First-principles data

| Crystal | Symmetry | Case | Method | Remark | Result |
|---|---|---|---|---|---|
| polar Pca2₁ phase of Hf0.5Zr0.5O2 with 3.12 cat.% Sr and compensating vacancies on 1.56% of O sites | - | (001)-oriented film, ε = +2% (biaxial), one Zr16Hf15SrO63 special quasirandom structure, monodomain, x1 along the long cell axis, x3 along P referenced to fluorite | DFT-r2SCAN | not checked against measurements | effective piezoelectric coefficient d33,f of a clamped film along the film normal -6.28 pm/V |
| cubic InP | F-43m | substitutional C on the In site, uncharged, unpaired electrons: 1, C shifted off its ideal site | PBEsol (partly with r2SCAN force constants) + T-matrix | not checked against measurements; leaves out scattering by the defect's spin or reorientation | resonance frequency for phonon scattering 2.9 THz |
| amorphous SiO2 with an OH coverage of 4.1 nm⁻² | - | etch step (*O)SiF3 + HF(g) + H2O(g) → *OH + H2O(g) + SiF4(g) (HF breaking the last Si-O back bond, with H2O as the proton's relay; once the site has reacted with 2 HF), initial Si site coordination: 3 F at 1.56/1.57/1.57 Å + 1 O at 1.60 Å, A_cell = 1.45 nm² | RPBE//r2SCAN+rVV10 | not checked against measurements; one patch of a glass that a learned potential made; one site of one small amorphous model; the surface is metastable, as it has a lower form | co-adsorption energy of both molecules before reaction (negative if bound) -0.44 eV; ΔE_rxn (separated reactants → separated products) -0.48 eV; reaction energy with products still adsorbed, relative to the separated reactants -0.28 eV; energy change on desorption of both gaseous products -0.19 eV |
| clean RuAl(110) | - | surface Ru atom (bonded to 6 Al and 4 Ru, and to N of the adsorbate; level with the adsorbate-free surface's top heavy atom; one of 2 alike) beside intact adsorbed NH, adsorbate coverage of 1.00 per nm² | r2SCAN+rVV10 | - | Ru-Al bond length (min) 2.53 Å; distance from Ru to its farthest bonded Al neighbor 2.75 Å; length of the shortest ruthenium–ruthenium bond 2.93 Å; max. Ru-Ru bond distance 3.01 Å; d(Ru–N_ads) 2.02 Å |